Simulation summary

Calculations on a freestanding sheet of GaN with DFT (r2SCAN) yield a valence band maximum below the vacuum level of 5.5 eV.

With DFT (LDA), we obtain for a (0001)-cut slab of Ni (~12 Å thick) a calculated energy gap of 0.0 eV.

Calculations on Ti2C (I41/amd) with DFT-PBEsol yield a lattice parameter a of 6.048 Å and a c of 8.534 Å.

Calculations on SrCa2F6 (P-3m1) with DFT (r2SCAN) yield a formation enthalpy of -4.2 eV atom⁻¹.

With r²SCAN+D4, we obtain for a freestanding sheet of InSb3Se2Te4 (Pm) (1L) (remark: doubtful) a valence band maximum below the vacuum level of 4.9 eV.

With hybrid DFT (HSE06), we obtain for a freestanding sheet of ZrTiP2Cl2 (Pm) (layer count 3) (remark: doubtful: the run may have ended in a false, metastable or unconverged electronic or spin state) a conduction band minimum below the vacuum level of 5.9 eV.

Calculations on the (001) facet of anticotunnite Na2S (film 4.2 angstroms in thickness) with DFT-PBE yield a valence band maximum below the vacuum level of 3.1 eV.

Calculations on a Nb-on-Ta substitution (Nb_Ta) in TaSnSe4 (P-3m1) (with 25% niobium) with PBE+D3(BJ) yield a lattice parameter a of 3.583 Å, a c of 24.55 Å, an average distance from the dopant site to its 6 nearest neighbors of 2.626 Å and a change in cell volume per atom of 0.140 %.